First-principles data

Compound, Space group, System, Method, Remark, Result
Ni3Ge4, #12, -, DFT-r2SCAN, -, compression modulus 140 GPa
Ag4Mg8Ca(211), #139, -, DFT-r2SCAN, -, surface energy per unit area 0.90 J/m^2
VCr2RaO6, #63, -, r²SCAN+U, -, ρ 5.53 g/cm³
In3FeO6, #206, "temperature: 300, grain: 50", "Boltzmann equation in PET-OMat, on a structure that the potential relaxed and DFT didn't", -, "proportion of lattice thermal conductivity due to interband phonon tunnelling at 300 K (Boltzmann transport, machine-learned interatomic potential) 10.12 %; four-phonon scattering fraction for heat-carrying phonons at 300 K (BTE, MLIP) 3.0 %; phonon mean free path at 50% cumulative lattice thermal conductivity at 300 K (BTE, machine-learning potential) 79.2 nm; a-axis lattice thermal conductivity at 300 K (BTE, machine-learned potential) 7.73 W/(m K); b-axis lattice thermal conductivity at 300 K (machine-learned interatomic potential, phonon BTE) 7.73 W/(m K); κph ∥ c (300 K, BTE, ML potential) 7.73 W/(m K)"
ReHfC2, #194, -, DFT-r2SCAN, the magnetic order is undecided, largest site-resolved magnetic moment 0.25 Bohr magnetons; saturation magnetization 0.11 T; magnitude of the spin polarisation P at the Fermi energy 30 %; energy of the lowest non-ferromagnetic order relative to the ferromagnetic state 4.1 meV per magnetic atom
HfCuCsTe3, #63, -, DFT-HSE06, -, computed minimum vertical gap between the valence and conduction bands 0.32 eV
Hf3MgB8, #191, -, "phonons alone in r²SCAN, at 300 K", -, r2SCAN electron mean free path at 300 K 37.2 nm
ZnCdCu4O8, #119, -, DFT-r2SCAN, -, ρ 5.65 g/cm³; energy relative to competing phases 61 meV per atom; crystal binding energy relative to isolated atoms 3.76 eV atom⁻¹
MoNb2O3, #123, -, r²SCAN+U, -, compression modulus 247 GPa
Pt2TiO6, P321, (11-21) surface, r²SCAN+U, may be polar, surface energy per unit area 1.59 J/m^2
LiZnCr(PO4)2, P3, -, r²SCAN+U, -, modulus of rigidity (G) 45 GPa; modulus of elasticity in tension 120 GPa
SnP, Cmcm, (010) surface, DFT-r2SCAN, -, electron work function 4.46 eV
Cu2LiGe, #225, -, DFT-r2SCAN, -, net spin moment 0.00 μB/atom
ZnSb2, #61, -, DFT-r2SCAN, -, "lattice contribution to the thermal conductivity at 300 K, maximized over direction (Boltzmann equation, r2SCAN functional) 8.37 W/(m K)"
Y5SbTe4, #139, -, DFT-r2SCAN, -, formation energy -1.52 eV atom⁻¹
Ca2SiO3(CN2), P-62m, -, PBE0, -, net spin moment 0.00 μB/atom